Q: What does CCSD(T)//PBE0-D3(BJ) give for the gas-phase reaction CH2F2 → CH2F + F (remark: not checked against measurements)?
A: The molar enthalpy of reaction at 298 K is 494.5 kJ mol⁻¹.

Task: estimate the optB88-vdW//rev-vdW-DF2 result for PtCl(CO)* → PtCl* + CO* on Si-terminated PtSi(011) (b < a < c) (remark: this method puts whole depositions too far uphill).
Answer: surface reaction energy ΔE, each adsorbate in its own cell 1.03 eV

Q: What does CCSD(T)//ωB97X-D3(BJ) give for the gas-phase insertion pathway from AlH(CH<sub>3</sub>)<sub>2</sub> + SiCl<sub>2</sub> to AlH(SiCl<sub>2</sub>CH<sub>3</sub>)(CH<sub>3</sub>)?
A: The enthalpy change from reactants to products at 298 K is -152.1 kJ mol⁻¹.

Q: What does transition-state theory on ωB97M-V//r²SCAN+rVV10 with a CCSD(T) cluster correction give for the reaction Si2H6(g) → SiH3* + SiH3* (dissociative adsorption; SiH3 goes to the Si atom and SiH3 to the Ge atom) at the two atoms of one dimer (bare Si and bare Ge) on otherwise hydrogen-terminated Si(001) 2x1 surface (2.36 nm² cell) (remark: r2SCAN+rVV10 missed its lab check on barriers)?
A: The log10 of the reaction rate per free site in s⁻¹ from the gas at 1 Torr and 400 °C is -0.3, the log10 of the reaction rate per free site in s⁻¹ from the gas at 1 Torr and 600 °C is 0.2, the log10 of the reaction rate per free site in s⁻¹ from the gas at 1 Torr and 800 °C is 0.5, the log10 of the reaction rate per free site in s⁻¹ from the gas at 1 Torr and 1000 °C is 0.8, the log10 of the rate constant in s⁻¹ from the adsorbed state at 400 °C is 6.5 and the log10 of the rate constant in s⁻¹ from the adsorbed state at 600 °C is 7.8.